Computed values

We ran DFT (r2SCAN) on cleavage on the (110) plane of Si [Fd-3m] (cut between atomic planes 1.92 Å apart) and found that its traction (at a rigid opening of 1.05 Å) is 23.6 GPa, its traction (at a rigid opening of 1.4 Å) is 18.4 GPa, its traction (at a rigid opening of 1.9 Å) is 7.13 GPa, its traction (at a rigid opening of 2.6 Å) is 1.71 GPa and its traction (at a rigid opening of 3.6 Å) is 0.28 GPa.